| Compound | Symmetry | Method | Result |
|---|---|---|---|
| Mn3P4Y2 | Cmce, No. 64 | r²SCAN+rVV10 | mass density 5.11 g/cm³; E_compound − E_competing phases 205 meV atom⁻¹; crystal binding energy relative to isolated atoms 4.66 eV per atom; N(E_F) 0.42 per eV per atom |
| Ge3LaNb | P63/mmc, No. 194 | DFT-r2SCAN | volume 20.8 Å³ per atom |
| AgLaMgSe3 | Pnma, No. 62 | r²SCAN+rVV10 | mass density 5.84 g/cm³; E_compound − E_competing phases 97 meV atom⁻¹; crystal binding energy relative to isolated atoms 4.30 eV per atom |
| Co4Na3Sn13 | Pm-3n, No. 223 | DFT-r2SCAN | calculated energy band gap 0.00 eV |
| AsSbSe3 | P31, No. 144 | r²SCAN+rVV10 | formation energy from the elements -0.16 eV per atom |
| NaPdZn | Amm2, No. 38 | DFT-r2SCAN | volume 21.6 Å³ per atom |
| Na2Si4Sr | I-42m, No. 121 | DFT-r2SCAN | net magnetic moment μ 0.00 μB per atom |
| Sr3Y2Sb4 | P1 | DFT-r2SCAN | volume 33.3 Å³ per atom |
| ordered Hg0.2Zn0.8Se | P21, No. 4 | AMSET (on r²SCAN's bands) | μ_n in the cell 397.9 cm² V⁻¹ s⁻¹; μ_h in the photovoltaic cell 24.9 cm² V⁻¹ s⁻¹ |
| Al2N | I41/amd, No. 141 | DFT-r2SCAN | net magnetic moment μ 0.00 μB per atom |
| NiSe5Zr | P21/m, No. 11 | HSE06+D3 | largest local moment 0.57 Bohr magnetons; magnetization 0.00 T |
| CoS5Sb2Sr | P21/c, No. 14 | DFT-r2SCAN | formation energy from the elements -0.81 eV per atom |